{"compound": "LuRhO3", "space_group": "Pnma, no. 62", "method": "DFT (r2SCAN)", "O 2p orbital occupancy per atom": 4.9, "occupied O 2p band centre relative to the VBM [eV]": -4.18}
{"compound": "NbNiCuIn", "space_group": "F-43m, no. 216", "method": "DFT (r2SCAN)", "Nb 4d orbital occupancy per atom": 4.5, "niobium 4d band centre (filled states only, Fermi level at zero) [eV]": -2.92, "Ni 3d orbital occupancy per atom": 8.8, "nickel 3d band centre (filled states only, Fermi level at zero) [eV]": -2.35, "Cu 3d orbital occupancy per atom": 9.7, "copper 3d band centre (filled states only, Fermi level at zero) [eV]": -3.92}
{"compound": "SbPSe3", "space_group": "Pnma, no. 62", "method": "r2SCAN+rVV10", "Sb 5s orbital occupancy per atom": 1.9, "occupied Sb 5s band centre relative to the VBM [eV]": -8.95, "Sb 5p orbital occupancy per atom": 2.6, "P 3p orbital occupancy per atom": 2.8, "Se 4p orbital occupancy per atom": 4.3, "occupied Se 4p band centre relative to the VBM [eV]": -3.19}
{"compound": "Mg2Fe12P7", "space_group": "Pm, no. 6", "method": "DFT (r2SCAN)", "Fe 3d orbital occupancy per atom": 6.8, "iron 3d band centre (filled states only, Fermi level at zero) [eV]": -2.88, "P 3p orbital occupancy per atom": 4.1, "phosphorus 3p band centre (filled states only, Fermi level at zero) [eV]": -5.31}
{"compound": "SrAg6In4", "space_group": "P-6, no. 174", "method": "DFT (r2SCAN)", "Ag 4d orbital occupancy per atom": 9.8, "silver 4d band centre (filled states only, Fermi level at zero) [eV]": -5.13, "In 5s orbital occupancy per atom": 1.4, "indium 5s band centre (filled states only, Fermi level at zero) [eV]": -5.52, "In 5p orbital occupancy per atom": 2.5, "indium 5p band centre (filled states only, Fermi level at zero) [eV]": -2.77}
{"compound": "Ni12Al3Sb", "space_group": "P4/mmm, no. 123", "method": "DFT (r2SCAN)", "Sb 5p orbital occupancy per atom": 3.5, "antimony 5p band centre (filled states only, Fermi level at zero) [eV]": -5.52}
{"compound": "Au2ZnSb", "space_group": "R-3m", "method": "DFT (r2SCAN)", "Au 5d orbital occupancy per atom": 9.7, "gold 5d band centre (filled states only, Fermi level at zero) [eV]": -4.81, "Zn 3d orbital occupancy per atom": 10, "zinc 3d band centre (filled states only, Fermi level at zero) [eV]": -7.64, "Sb 5s orbital occupancy per atom": 1.9, "antimony 5s band centre (filled states only, Fermi level at zero) [eV]": -9.31}
{"compound": "Li3Mg2US6", "space_group": "C2/m", "method": "DFT (r2SCAN)", "U 6d orbital occupancy per atom": 2.7, "U 5f orbital occupancy per atom": 2.8, "occupied U 5f band centre relative to the VBM [eV]": -0.92, "S 3p orbital occupancy per atom": 4.9, "occupied S 3p band centre relative to the VBM [eV]": -2.13}
{"compound": "C10H10Br2CdN2", "space_group": "Pnnm, no. 58", "method": "r2SCAN+rVV10", "N 2p orbital occupancy per atom": 3.6, "occupied N 2p band centre relative to the VBM [eV]": -4.53, "H 1s orbital occupancy per atom": 0.7, "occupied H 1s band centre relative to the VBM [eV]": -6.11, "Cd 4d orbital occupancy per atom": 10, "occupied Cd 4d band centre relative to the VBM [eV]": -6.78}
{"compound": "Ba2Zn3InGa4", "space_group": "P-4m2, no. 115", "method": "DFT (r2SCAN)", "Ba 5p orbital occupancy per atom": 5.9, "barium 5p band centre (filled states only, Fermi level at zero) [eV]": -13.38, "Zn 3d orbital occupancy per atom": 10, "zinc 3d band centre (filled states only, Fermi level at zero) [eV]": -7.32, "In 5s orbital occupancy per atom": 1.1, "indium 5s band centre (filled states only, Fermi level at zero) [eV]": -5.92}
{"compound": "RhPtGa3", "space_group": "Immm, no. 71", "method": "DFT (r2SCAN)", "Rh 4d orbital occupancy per atom": 8.4, "rhodium 4d band centre (filled states only, Fermi level at zero) [eV]": -2.79, "Pt 5d orbital occupancy per atom": 8.9, "platinum 5d band centre (filled states only, Fermi level at zero) [eV]": -3.75, "Ga 4s orbital occupancy per atom": 1.1, "gallium 4s band centre (filled states only, Fermi level at zero) [eV]": -6.91}
{"compound": "Ba2Mg3In4Al", "space_group": "P-4m2", "method": "DFT (r2SCAN)", "Al 3p orbital occupancy per atom": 2.4, "aluminum 3p band centre (filled states only, Fermi level at zero) [eV]": -2.67}
{"compound": "C24H32Cl4N8O2Pt", "space_group": "P-1", "method": "r2SCAN+rVV10", "N 2p orbital occupancy per atom": 3.5, "occupied N 2p band centre relative to the VBM [eV]": -4.90, "H 1s orbital occupancy per atom": 0.6, "occupied H 1s band centre relative to the VBM [eV]": -5.44, "Pt 5d orbital occupancy per atom": 7.9, "occupied Pt 5d band centre relative to the VBM [eV]": -3.94}
{"compound": "ScWReO8", "space_group": "P3m1, no. 156", "method": "r2SCAN+rVV10", "O 2p orbital occupancy per atom": 4.7, "occupied O 2p band centre relative to the VBM [eV]": -2.20}
{"compound": "LaMg2In2", "space_group": "I4/mmm", "method": "DFT (r2SCAN)", "In 5p orbital occupancy per atom": 3.0, "indium 5p band centre (filled states only, Fermi level at zero) [eV]": -1.92}
{"compound": "CaPdAgAu", "space_group": "I-4m2, no. 119", "method": "DFT (r2SCAN)", "Pd 4d orbital occupancy per atom": 9.6, "palladium 4d band centre (filled states only, Fermi level at zero) [eV]": -2.50, "Ag 4d orbital occupancy per atom": 9.9, "silver 4d band centre (filled states only, Fermi level at zero) [eV]": -5.01, "Au 5d orbital occupancy per atom": 9.8, "gold 5d band centre (filled states only, Fermi level at zero) [eV]": -4.63}
{"compound": "Pd3Zn3Si", "space_group": "R-3m, no. 166", "method": "DFT (r2SCAN)", "Pd 4d orbital occupancy per atom": 9.5, "palladium 4d band centre (filled states only, Fermi level at zero) [eV]": -3.87, "Zn 3d orbital occupancy per atom": 10, "zinc 3d band centre (filled states only, Fermi level at zero) [eV]": -7.69, "Si 3p orbital occupancy per atom": 3.1, "silicon 3p band centre (filled states only, Fermi level at zero) [eV]": -4.00}
{"compound": "Rb2Ti(PO4)2", "space_group": "P-3, no. 147", "method": "DFT (r2SCAN)", "Rb 4p orbital occupancy per atom": 6.0, "occupied Rb 4p band centre relative to the VBM [eV]": -8.59, "Ti 3d orbital occupancy per atom": 1.9, "occupied Ti 3d band centre relative to the VBM [eV]": -3.77, "P 3p orbital occupancy per atom": 1.0, "occupied P 3p band centre relative to the VBM [eV]": -4.76}
{"compound": "Ca2Al3O5(OH)3", "space_group": "Cmce, no. 64", "method": "DFT (r2SCAN)", "Al 3p orbital occupancy per atom": 0.7, "occupied Al 3p band centre relative to the VBM [eV]": -2.84, "O 2p orbital occupancy per atom": 5.2, "occupied O 2p band centre relative to the VBM [eV]": -1.96, "H 1s orbital occupancy per atom": 0.3, "occupied H 1s band centre relative to the VBM [eV]": -5.29}
{"compound": "CaLaTe2", "space_group": "R-3m", "method": "r2SCAN+rVV10", "La 5d orbital occupancy per atom": 2.2, "La 4f orbital occupancy per atom": 0.2, "lanthanum 4f band centre (filled states only, Fermi level at zero) [eV]": -2.45, "Te 5s orbital occupancy per atom": 1.7, "tellurium 5s band centre (filled states only, Fermi level at zero) [eV]": -12.23, "Te 5p orbital occupancy per atom": 4.8}
{"compound": "RbHoTe2", "space_group": "R-3m, no. 166", "method": "r2SCAN+rVV10", "Rb 4p orbital occupancy per atom": 6.0, "occupied Rb 4p band centre relative to the VBM [eV]": -11.25, "Ho 5d orbital occupancy per atom": 1.8, "Te 5s orbital occupancy per atom": 1.7, "occupied Te 5s band centre relative to the VBM [eV]": -10.13, "Te 5p orbital occupancy per atom": 4.8}
{"compound": "Ca2Ir3PtGe4", "space_group": "P-4m2, no. 115", "method": "DFT (r2SCAN)", "Ge 4p orbital occupancy per atom": 2.9, "germanium 4p band centre (filled states only, Fermi level at zero) [eV]": -4.16}
{"compound": "Sr3Al2As4", "space_group": "Pnnm, no. 58", "method": "r2SCAN+rVV10", "Al 3p orbital occupancy per atom": 1.8, "As 4s orbital occupancy per atom": 1.6, "occupied As 4s band centre relative to the VBM [eV]": -10.29, "As 4p orbital occupancy per atom": 4.4, "occupied As 4p band centre relative to the VBM [eV]": -2.00}
{"compound": "C7H8O3S", "space_group": "P212121, no. 19", "method": "r2SCAN+rVV10", "S 3p orbital occupancy per atom": 3.8, "occupied S 3p band centre relative to the VBM [eV]": -3.63}